First-principles data

Within DFT-PBEsol, Ga4P3Sb (#215) is found to have a mass density of 4.651 g/cm3, a nearest-neighbor distance averaged over all atoms of 2.410 Å, a unit-cell parameter a of 5.606 Å, an average bond length from Sb to its 4 closest atoms of 2.550 Å and an average bond length from P to its 4 closest atoms of 2.390 Å. YAgTi2O6 (Pmn21) was studied in DFT-PBEsol, where its mass density equals 5.829 g/cm3, its nearest-neighbor distance averaged over all atoms equals 1.981 Å, its unit-cell parameter a equals 7.589 Å, its unit-cell edge length b equals 5.531 Å, its length of lattice vector c equals 5.273 Å and its average bond length from Ag to its 3 closest atoms equals 2.335 Å. CaO5PbSTi2 (#38) was studied in DFT-PBE, where its mass density equals 4.989 g/cm3, its nearest-neighbor distance averaged over all atoms equals 2.030 Å, its unit-cell parameter a equals 3.634 Å, its unit-cell edge length b equals 8.673 Å, its length of lattice vector c equals 9.611 Å and its average bond length from Pb to its 4 closest atoms equals 2.516 Å. Sc3AlGa2N6 (C2/m) was studied in DFT-PBEsol, where its mass density equals 5.186 g/cm3, its nearest-neighbor distance averaged over all atoms equals 2.113 Å, its unit-cell parameter a equals 9.803 Å, its unit-cell edge length b equals 4.328 Å, its length of lattice vector c equals 6.165 Å and its β (conventional cell) equals 109.4 degrees. Within DFT-PBE, sodium barium gallium phosphide (NaBaGa3P4) (#215) is found to have a mass density of 3.398 g/cm3, a nearest-neighbor distance averaged over all atoms of 2.587 Å, a unit-cell parameter a of 6.224 Å and an average bond length from Ga to its 4 closest atoms of 2.636 Å. Within DFT-PBE, Ge4Pb2SiSn (#38) is found to have a mass density of 6.011 g/cm3, a nearest-neighbor distance averaged over all atoms of 2.593 Å, a unit-cell parameter a of 4.340 Å, a unit-cell edge length b of 8.693 Å, a length of lattice vector c of 12.47 Å and an average bond length from Si to its 4 closest atoms of 2.523 Å. Within DFT-PBEsol, the Ta-Pb compound Ta3Pb (#223) is found to have a mass density of 16.63 g/cm3, a nearest-neighbor distance averaged over all atoms of 2.734 Å, a unit-cell parameter a of 5.311 Å and an average bond length from Pb to its 12 closest atoms of 2.969 Å. Al6P2As3Sb (Cm) was studied in DFT-r2SCAN, where its mass density equals 3.425 g/cm3, its nearest-neighbor distance averaged over all atoms equals 2.428 Å, its unit-cell parameter a equals 14.92 Å, its unit-cell edge length b equals 4.014 Å, its length of lattice vector c equals 9.598 Å and its β (conventional cell) equals 105.8 degrees. Within DFT-PBEsol, As4B5P4Sc3 (#6) is found to have a mass density of 4.069 g/cm3, a nearest-neighbor distance averaged over all atoms of 2.082 Å, a unit-cell parameter a of 5.464 Å, a unit-cell edge length b of 3.225 Å, a length of lattice vector c of 14.39 Å and a β (conventional cell) of 99.72 degrees. Within DFT-r2SCAN, BaO12SrTe4 (#38) is found to have a mass density of 5.936 g/cm3, a nearest-neighbor distance averaged over all atoms of 2.004 Å, a unit-cell parameter a of 7.355 Å, a unit-cell edge length b of 5.577 Å, a length of lattice vector c of 12.65 Å and an average bond length from Ba to its 10 closest atoms of 2.965 Å. Experiment gives AlNi (B2, Pm-3m) a density of 5.9 g/cm³. AlNi (C2/m) was studied in DFT-PBE, where its mass density equals 5.470 g/cm3, its nearest-neighbor distance averaged over all atoms equals 2.420 Å, its unit-cell parameter a equals 11.63 Å, its unit-cell edge length b equals 3.985 Å, its length of lattice vector c equals 6.656 Å and its β (conventional cell) equals 122.5 degrees. Within DFT-PBE, Ag2TaSbO6 (R-3) is found to have a mass density of 8.271 g/cm3, a nearest-neighbor distance averaged over all atoms of 2.089 Å, a unit-cell parameter a of 5.557 Å, an average bond length from Ta to its 6 closest atoms of 2.009 Å and an average bond length from Sb to its 6 closest atoms of 2.011 Å. Within DFT-PBEsol, hafnium titanium zirconium nitride (HfTi2Zr3N4) (#8) is found to have a mass density of 7.658 g/cm3, a nearest-neighbor distance averaged over all atoms of 2.136 Å, a unit-cell parameter a of 15.35 Å, a unit-cell edge length b of 3.166 Å, a length of lattice vector c of 5.391 Å and a β (conventional cell) of 91.61 degrees. Ge2N4Sn (#6) was studied in DFT-PBEsol, where its mass density equals 5.557 g/cm3, its nearest-neighbor distance averaged over all atoms equals 1.875 Å, its unit-cell parameter a equals 8.231 Å, its unit-cell edge length b equals 3.197 Å, its length of lattice vector c equals 8.266 Å and its β (conventional cell) equals 118.4 degrees. titanium aluminum indium nitride (Ti12AlIn3N4) (#229) was studied in DFT-PBE, where its mass density equals 5.681 g/cm3, its nearest-neighbor distance averaged over all atoms equals 2.263 Å, its unit-cell parameter a equals 8.367 Å, its average bond length from Al to its 12 closest atoms equals 2.922 Å and its average bond length from In to its 12 closest atoms equals 2.970 Å. AsB4Sb3 (#215) was studied in DFT-PBEsol, where its mass density equals 5.994 g/cm3, its nearest-neighbor distance averaged over all atoms equals 2.170 Å, its unit-cell parameter a equals 5.116 Å, its average bond length from Sb to its 4 closest atoms equals 2.248 Å and its average bond length from As to its 4 closest atoms equals 2.122 Å. the Ti-In-Ga-Sn compound Ti12In2GaSn (#187) was studied in DFT-PBEsol, where its mass density equals 6.057 g/cm3, its nearest-neighbor distance averaged over all atoms equals 2.850 Å, its unit-cell parameter a equals 5.786 Å, its length of lattice vector c equals 9.384 Å, its average bond length from Ga to its 12 closest atoms equals 2.866 Å and its average bond length from Sn to its 12 closest atoms equals 2.901 Å. magnesium tin oxide (MgSnO3) (#8) was studied in DFT-PBEsol, where its mass density equals 5.721 g/cm3, its nearest-neighbor distance averaged over all atoms equals 2.021 Å, its unit-cell parameter a equals 13.45 Å, its unit-cell edge length b equals 3.186 Å, its length of lattice vector c equals 5.175 Å and its β (conventional cell) equals 90.23 degrees. titanium niobium oxide (TiNbO4) (#119) was studied in DFT-PBEsol, where its mass density equals 4.668 g/cm3, its nearest-neighbor distance averaged over all atoms equals 1.988 Å and its average bond length from Ti to its 6 closest atoms equals 1.996 Å. Cd4O3S (#221) was studied in DFT-PBEsol, where its mass density equals 7.511 g/cm3, its nearest-neighbor distance averaged over all atoms equals 2.446 Å, its unit-cell parameter a equals 4.893 Å, its average bond length from O to its 6 closest atoms equals 2.446 Å and its average bond length from S to its 6 closest atoms equals 2.446 Å. GeHfO4 (#69) was studied in DFT-PBEsol, where its mass density equals 3.377 g/cm3, its nearest-neighbor distance averaged over all atoms equals 1.797 Å, its unit-cell parameter a equals 5.863 Å, its unit-cell edge length b equals 14.07 Å, its length of lattice vector c equals 15.03 Å and its average bond length from Ge to its 4 closest atoms equals 1.738 Å. Pb4SeTe3 (#221) was studied in DFT-PBE, where its mass density equals 7.842 g/cm3, its nearest-neighbor distance averaged over all atoms equals 3.245 Å, its unit-cell parameter a equals 6.489 Å, its average bond length from Te to its 6 closest atoms equals 3.245 Å and its average bond length from Se to its 6 closest atoms equals 3.245 Å. Within DFT-PBEsol, Mg2STe (#31) is found to have a mass density of 3.170 g/cm3, a nearest-neighbor distance averaged over all atoms of 2.531 Å, a unit-cell parameter a of 4.257 Å, a unit-cell edge length b of 7.526 Å, a length of lattice vector c of 6.809 Å and an average bond length from S to its 4 closest atoms of 2.486 Å. Within DFT-PBE, 2H AlCu3 martensite is found to have a mass density of 7.227 g/cm3, a nearest-neighbor distance averaged over all atoms of 2.583 Å, a unit-cell parameter a of 4.227 Å, a unit-cell edge length b of 5.178 Å, a length of lattice vector c of 4.569 Å and an average bond length from Al to its 12 closest atoms of 2.606 Å.